Sc2Ag12Al7 [P-3]
functional: DFT (r2SCAN)
minimum Ag–Al interatomic distance: 2.65 Å
minimum Sc–Al interatomic distance: 3.03 Å

SrLa2Mg3 [P4/mmm]
functional: DFT (r2SCAN)
minimum La–Mg interatomic distance: 3.44 Å
minimum Sr–Mg interatomic distance: 3.63 Å

C8H19AlCl2N2 [P21]
functional: r2SCAN+rVV10
minimum H–C interatomic distance: 1.09 Å
minimum N–C interatomic distance: 1.45 Å
minimum N–Al interatomic distance: 1.80 Å
minimum Al–Cl interatomic distance: 2.15 Å

AuCoLa4 [C2/c]
functional: DFT (r2SCAN)
minimum La–Co interatomic distance: 2.56 Å
minimum La–Au interatomic distance: 3.13 Å

BaNiNpS3 [Cmcm]
functional: DFT (r2SCAN)
minimum Ni–S interatomic distance: 2.28 Å
minimum Np–S interatomic distance: 2.67 Å
minimum Ba–S interatomic distance: 3.13 Å

MgScTe3Tl [P21/m]
functional: r2SCAN+rVV10
minimum Mg–Te interatomic distance: 2.72 Å
minimum Sc–Te interatomic distance: 2.88 Å
minimum Tl–Te interatomic distance: 3.38 Å

CdCoPu2O8 [Cmmm]
functional: r2SCAN+U
minimum Pu–O interatomic distance: 1.90 Å
minimum Co–O interatomic distance: 2.04 Å
minimum Cd–O interatomic distance: 2.14 Å

H8I6N2Pt [Fm-3m]
functional: r2SCAN+rVV10
minimum N–H interatomic distance: 1.03 Å
minimum Pt–I interatomic distance: 2.68 Å

La4NiIr [C2/m]
functional: DFT (r2SCAN)
minimum La–Ir interatomic distance: 2.85 Å
minimum La–Ni interatomic distance: 2.85 Å

Ag2As4HO14Rb3 [P-1]
functional: DFT (r2SCAN)
minimum H–O interatomic distance: 1.20 Å
minimum As–O interatomic distance: 1.65 Å
minimum Ag–O interatomic distance: 2.14 Å
minimum Rb–O interatomic distance: 2.88 Å

Gd6MgS14Si2 [P3]
functional: DFT (r2SCAN)
minimum Si–S interatomic distance: 2.09 Å
minimum Mg–S interatomic distance: 2.57 Å
minimum Gd–S interatomic distance: 2.77 Å

Au12Ba [I4/mmm]
functional: DFT (r2SCAN)
nearest-neighbour spacing d(Au–Au): 2.78 Å
minimum Ba–Au interatomic distance: 3.34 Å